Calculated properties

formula	space group	case	measured	method	result
CaGd2ThAs4	P2/m	-	-	r²SCAN+rVV10	K0 77 GPa
YMo2SiC	No. 63	-	-	r2SCAN	magnetic moment per atom 0.0 μB/atom
NaTiO2 (sodium titanium oxide)	No. 194	-	-	r2SCAN	width of the transparency window above the lowest plasmon 3.02 eV; width of the spectral range with hyperbolic behavior 0.85 eV; chroma 32; CIE 1976 lightness (L*) 31; CIE a* 32; CIE b* -3
PbFCl-type CaBrF	-	-	-	the Bethe-Salpeter equation (on r²SCAN's bands)	S1 exciton binding energy (BSE) 0.778 eV; energy of the first bright exciton relative to the lowest singlet exciton 121 meV; E(first non-dark singlet) − E(S1) 121 meV; total oscillator strength of the lowest bright exciton 7.66 per nm³; f_osc (first bright exciton, optimal polarization) 11.5 per nm³; singlet–triplet energy gap ΔEST 81.0 meV
Pb3W2O9 (lead tungsten oxide)	No. 166	-	-	r²SCANh	mean atomic volume 13 A^3/atom
Y5Si3N9	No. 64	-	-	HSE06	calculated Eg^dir 3.04 eV; bandgap calculated with spin–orbit coupling (SOC) 3.02 eV
ZnBe2Te3 (zinc beryllium telluride)	No. 44	-	-	r²SCAN+rVV10	ΔEf -0.5 eV atom⁻¹
Cs2NiTe2 (cesium nickel telluride)	No. 55	(100)-oriented surface, ISPIN = 1	-	r²SCAN+rVV10	ionization potential (IP) 2.8 eV
CaSi2Se2	No. 164	-	-	r²SCAN+rVV10	mean atomic volume 24 A^3/atom
B3O2F5(061) slab	No. 9	-	-	r2SCAN	E_surf 0.1 J/m2
chalcopyrite CuGaSe2	-	-	formation enthalpy -316.6 kJ/mol	r2SCAN	ΔEf -0.6 eV atom⁻¹
CaCo4 intermetallic	No. 139	(001)-oriented surface	-	r2SCAN	vacuum work function 2.8 eV
As4S4	I-42m	-	-	HSE06	calculated Eg^dir 2.59 eV
Sc4Co2Cd2In3 intermetallic	No. 10	(10-1)-oriented surface	-	r2SCAN	E_surf 1.1 J/m2
PtAlO2	R-3m	-	-	r²SCAN, from the optical spectrum	plasma frequency of the conduction electrons 4.85 eV
Hf2TaPt6 intermetallic	No. 63	gap: HSE06, wavelength: 365, period: 100, width: 27, height: 150	-	r²SCAN, with independent particles	n (film, λ = 365 nm) 4.04; imaginary part of the film's refractive index at 365 nm 2.43
ZnSiF6	No. 148	temperature: 300	-	Boltzmann equation in the hybrid HSE06	orientation-averaged phonon thermal conductivity at 300 K calculated with the HSE06 hybrid functional 3.3 W/(m·K); LTC in the most thermally resistive direction at 300 K from the phonon Boltzmann equation at the HSE06 level 2.89 W/(m·K); max/min LTC anisotropy at 300 K (DFT-HSE06 + BTE) 1.38; HSE06-BTE average phonon linewidth normalized by frequency at 300 K 2.91 %; wave-like tunneling fraction of κL at 300 K from the Boltzmann transport equation with HSE06 7.98 %
NaTaO2	P63/mmc	temperature: 300	-	Boltzmann equation in the hybrid HSE06	average lattice thermal conductivity at 300 K from the Boltzmann transport equation (HSE06) 47.79 W/(m·K); smallest principal value of the lattice thermal conductivity tensor at 300 K (HSE06) 6.72 W/(m·K); HSE06 anisotropy ratio (max/min) of the lattice thermal conductivity at 300 K 10.2; mean phonon Γ/ω (HSE06, 300 K) 0.9 %; wave-like tunneling fraction of κL at 300 K from the Boltzmann transport equation with HSE06 0.18 %
Lu2O3 (lutetium oxide)	No. 12	-	Lu2O3 (Ia-3): density 9.41 g/cm³; Lu2O3 (cubic, Ia-3): band gap 5.8 eV	PBE0	calculated Eg^dir 6.38 eV; volumetric mass density 9.36 g cm⁻³; energy relative to competing phases 100 meV per atom
BeAl2SiN4	No. 121	-	-	r2SCAN	shear elastic modulus 149 GPa; tensile modulus 365 GPa
Sc2Tc3Ru intermetallic	No. 194	(10-12)-oriented surface	-	r2SCAN	vacuum work function 3.8 eV
MgCd4Ge2Te4Se3	No. 156	-	-	r2SCAN	volumetric mass density 5.42 g cm⁻³; energy relative to competing phases 47 meV per atom
LaCuO2 (lanthanum copper oxide)	No. 194	-	-	r2SCAN	shear elastic modulus 27 GPa; tensile modulus 74 GPa
PbBiTe4 (lead bismuth telluride)	No. 164	-	-	r2SCAN	calculated energy gap 0.7 eV